[DFT (PBE)] PdCo [P3̄m1, #164] (remark: not the ground state): density = 10.26 g/cm^3, mean nearest-neighbor separation = 2.533 Å, a-axis length = 2.690 Å, c-axis lattice parameter = 8.537 Å, mean Pd-site bond distance (CN = 12) = 2.720 Å
[DFT (PBE)] cubic perovskite AgMgF₃: density = 4.958 g/cm^3, mean nearest-neighbor separation = 2.158 Å, a-axis length = 3.986 Å, mean Ag-site bond distance (CN = 12) = 2.819 Å [measured: a = 3.918 Å (cubic perovskite)]
[DFT (PBE)] Zn2MgBr6 [P-3m1]: density = 3.604 g/cm^3, mean nearest-neighbor separation = 2.305 Å, a-axis length = 6.211 Å, c-axis lattice parameter = 8.751 Å, mean Zn-site bond distance (CN = 8) = 3.294 Å
[DFT (PBE)] IrPdSi2 [Pmn21]: density = 9.992 g/cm^3, mean nearest-neighbor separation = 2.412 Å, a-axis length = 3.527 Å, cell length b = 5.480 Å, c-axis lattice parameter = 6.101 Å, mean Pd-site bond distance (CN = 10) = 2.666 Å
[DFT (PBEsol)] TiSiO₄ [P2₁, #4]: density = 1.886 g/cm^3, mean nearest-neighbor separation = 1.653 Å, a-axis length = 5.588 Å, cell length b = 9.111 Å, c-axis lattice parameter = 5.589 Å, β (conventional cell) = 120.0 deg
[DFT (PBE)] VMn₃O₈ [C2/m, #12] (remark: doubtful): density = 4.963 g/cm^3, mean nearest-neighbor separation = 1.891 Å, a-axis length = 8.976 Å, cell length b = 5.702 Å, c-axis lattice parameter = 4.494 Å, β (conventional cell) = 90.37 deg
[DFT (PBEsol)] Hf₂ZrNbO₈ [Amm2, #38]: density = 8.608 g/cm^3, mean nearest-neighbor separation = 2.051 Å, a-axis length = 3.556 Å, cell length b = 7.112 Å, c-axis lattice parameter = 10.21 Å, mean Nb-site bond distance (CN = 4) = 2.031 Å
[DFT (PBEsol)] cubic LaAlO3 [Pm-3m], -0.75% biaxial strain in the (001) plane: density = 6.662 g/cm^3, mean nearest-neighbor separation = 2.034 Å, shortest O nearest-neighbour distance = 1.874 Å, maximum distance from O to its first-shell neighbors = 1.898 Å, (001) out-of-plane strain = 0.550 % [measured: unstrained LaAlO3 (pseudocubic perovskite, R-3c): density = 6.51 g/cm³ (single crystal, 298 K)]